DFT results

magnesium heptaboride (001) (Imma) on top of indium arsenide (110) (F-43m), coincidence cell 2
functional: r2SCAN+rVV10
work of separation W_sep: 1.82 J m-2
shortest nearest-neighbor distance across the interface: 2.05 Å
potential step due to the interface dipole: -0.160 eV

molybdenum (110) coating on N-terminated tantalum nitride (11−21) (ε-TaN structure)
functional: r2SCAN+rVV10
work of separation W_sep: 3.82 J m-2
min(W_sep, 2γ_metal): 3.82 J m-2
Young's contact angle: 82.3 °
interlayer distance at the interface: 1.07 Å

I4/mcm Ta2Ni(101) on P63/mmc Mg(10-11)
functional: r2SCAN+rVV10
work of separation W_sep: 2.79 J m-2
shortest nearest-neighbor distance across the interface: 2.58 Å
work function of the film minus that of the substrate: 0.534 eV

Fm-3m CsH(100) on P63/mmc BN(0001)
functional: r2SCAN+rVV10
work of separation W_sep: 0.235 J m-2
shortest nearest-neighbor distance across the interface: 3.50 Å
potential step due to the interface dipole: 0.122 eV

Bi2OS2 (001) (P4/nmm) on top of strontium oxide (100) (Fm-3m)
functional: r2SCAN+rVV10
work of separation W_sep: 0.415 J m-2
shortest nearest-neighbor distance across the interface: 3.29 Å
potential step due to the interface dipole: 0.581 eV

TmMg (100) (Pm-3m) on top of strontium cyanamide (01-12) (R-3m)
functional: r2SCAN+rVV10
remark: this method failed a lab check: work of separation
work of separation W_sep: 0.940 J m-2

R-3m B6O(0001) on P63/mmc MoTe2(0001)
functional: r2SCAN+rVV10
work of separation W_sep: 0.675 J m-2
shortest nearest-neighbor distance across the interface: 2.42 Å
potential step due to the interface dipole: 0.380 eV

Cu3Au(111) on Al2O3(100) (β-gallia structure)
functional: r2SCAN+rVV10
remark: this method failed a lab check: a work of adhesion's change between two substrates
work of separation W_sep: 0.580 J m-2
min(W_sep, 2γ_metal): 0.575 J m-2
Young's contact angle: 130 °